Computed values

Calculations on tetragonal CoCuAl2 intermetallic (No. 139) (uniaxial strain ε = +1% along [110]) with EAM (force field) yield a volume of 13 Å³ per atom. With PBEsol, we obtain for monoclinic gold tin indium antimonide (AuSn4InSb4) (No. 3) (uniaxial strain ε = -0.5% along [001]) a longest distance from Sb to its first shell of neighbours of 3.603 Å. With PBEsol, we obtain for monoclinic FeIr4 intermetallic (No. 12) (-2% (001) biaxial strain) a net moment of 0.0 μB per atom. With rVV10, we obtain for monoclinic C20H12F2N4O4 (No. 15) (+1.5% (100) biaxial strain) (remark: doubtful) a hole mass (harmonic mean over directions) of 9.141 m_e. With PBEsol, we obtain for rhombohedral MoPdGe2Si2 (No. 166) a density of states within about 0.2 eV of the Fermi level of 0.578 states/eV per atom. Calculations on MgMnCu4Al2 (P4/mmm) with PET-OMat-S (machine-learned potential) (remark: not the ground state) yield a shear modulus (Hill average) of 43.69 GPa, a Young's modulus (Hill average) of 115.3 GPa, an elastic constant C11 of 198.8 GPa, an elastic constant C12 of 21.72 GPa, an elastic constant C13 of 98.47 GPa and an elastic constant C33 of 126.1 GPa. Calculations on GdAg2In (P4/mmm) (P4/mmm order with 33% unlike pairs) with r2SCAN (remark: doubtful: it includes the strain energy of another functional's geometry) yield an energy relative to the Fm-3m order of 196.4 meV/atom. Calculations on tetragonal yttrium ruthenium zinc carbide (Y2RuZnC) (No. 123) (+2% (100) biaxial strain) with r2SCAN yield a density of states within about 0.2 eV of the Fermi level of 0.276 states/eV per atom, an energy relative to the unstrained cell of 15.48 meV/atom and a mean in-plane stress, positive in tension of 6.217 GPa. With PET-OMat-S (machine-learned potential), we obtain for tetragonal VAg8 intermetallic (No. 139) a bulk modulus of 85 GPa. Calculations on PuF3 (P63/m) with SevenNet-0 (machine-learned potential) yield a lowest optical phonon at the zone centre (negative if imaginary) of 62.65 cm⁻¹. With r2SCAN, we obtain for monoclinic As3N5 (No. 15) (at a pressure of 15 GPa) a hole mass (harmonic mean over directions) of 0.880 m_e. With r2SCAN, we obtain for tetragonal AlGa2 intermetallic (No. 139) a volume of 17 Å³ per atom. Calculations on CaCoS2O8 (C2/m) (spins 120° spiral) with HSEsol yield a largest spin moment on one atom of 2.744 μB and an energy relative to the parallel start of -1.715 meV per Co atom. With AM05, we obtain for tetragonal Ni2AuZn intermetallic (No. 139) (remark: doubtful: it includes the strain energy of another functional's geometry) an energy of formation of -0.1 eV per atom. With MACE-MPA-0 (machine-learned potential), we obtain for InCuAl2O4 (P-6m2) (remark: without LO-TO splitting) a top optical phonon of 723 cm⁻¹. With HSE06, we obtain for PbNb6O16 (Amm2) a volume of 13 Å³ per atom.